With r²SCAN, we obtain for the (20-21) surface of Tb-Ni-Zn compound TbNiZn (P-62m, No. 189) (NSP calculation) a surface energy per unit area of 1.33 J m-2. Calculations on the lanthanum hafnium telluride La2HfTe5 (C2/m, No. 12) with r2SCAN+rVV10 yield a net spin moment of 0.00 μB per atom. With GGA-PBE, we obtain for the Si–Si(O) dimer capped with H on the left and OH on the right at a strain of −1.7% a combined strain and steric hindrance energy of 0.85 eV per dimer and an ionization potential of 4.96 eV. With GGA-PBEsol, we obtain for Mg2HfRh (P4/nmm) a theoretical density of 7.29 g/cm³ and a DOS at the Fermi level of 0.46 per eV per atom. Calculations on Ac2ThO5 (R-3m) with r²SCAN yield a calculated bandgap energy of 4.44 eV. Calculations on the Rb-Ba-Au-Sn compound Rb2Ba5Au10Sn2 (R-3m, No. 166) (NSP calculation) with GGA-PBE yield a theoretical density of 7.91 g/cm³, an energy of cohesion of 3.16 eV atom⁻¹ and a DOS at the Fermi level of 0.50 per eV per atom. Calculations on the barium rhodium iridium antimonide Ba2RhIrSb2 (P-4m2, No. 115) with r2SCAN+rVV10 yield a theoretical density of 8.22 g/cm³, an energy of cohesion of 4.60 eV atom⁻¹ and a DOS at the Fermi level of 0.488 per eV per atom. Calculations on the 4H polytype of SiC containing 10^20 Al dopant atoms/cm³ after 2000 °C growth in a 10^−1 bar hydrogen ambient with anion share 0.5 followed by annealing at 1200 °C with HSE06 defect energies in mass action (remark: hydrogen from H2 or its compound with the anion, whichever gives it the lower chemical potential) yield a log10 of the free hole concentration p in cm⁻³ of 18.91 and a supersaturation expressed as a chemical potential difference of 0.00435 eV. Calculations on the (201) surface of Zr2Rh2In (P4/mbm) with RPBE yield a RPBE adsorption energy of C of 1.86 eV. Calculations on the zirconium aluminum carbide Zr2AlC (C2/m, No. 12) with r²SCAN yield a theoretical density of 5.27 g/cm³, an energy of cohesion of 6.37 eV atom⁻¹ and a DOS at the Fermi level of 0.29 per eV per atom. Experiment gives Zr2AlC (P63/mmc) a density of 5.3 g/cm³ (theoretical density from lattice parameters). Calculations on Cu2O:Li ([Li] = 10^17 cm⁻³, growth temperature 600 °C, anion share 0.65) with HSE06 with PBEsol spin-orbit and vibrational shifts yield an acceptor ionization energy of 0.145 eV. With r²SCAN, we obtain for Ge3As2 (C2/m, No. 12) a theoretical density of 4.89 g/cm³ and an energy of cohesion of 3.48 eV atom⁻¹.